When Fe on Ga's site next to S on N's site in wurtzite GaN in P63mc (charge +1, spin 5/2, about C3v symmetry, nucleus: Ga with 4 N at 1.93 to 1.96 Å, 2.92 Å from the atom with the most spin, mean of 3 alike) is calculated with DD-PBE0 on HSE06 geometries (remark: the sign means little, as η is near 1), the C_Q(⁶⁹Ga) is -10.1 MHz.
When a N–S defect pair (N_O–S_O) in beta-Ga2O3 (charge 0, spin 1/2, on the O site with 3 Ga at a mean 1.91 Å and the O site with 3 Ga at a mean 1.87 Å, about C1 symmetry, nucleus: Ga with 4 O at 1.83 to 1.86 Å, 3.29 Å from the atom with the most spin) is calculated with DD-PBE0 on HSE06 geometries (remark: this charge is never the stable one; the sign means little, as η is near 1), the C_Q(⁶⁹Ga) is -14.5 MHz.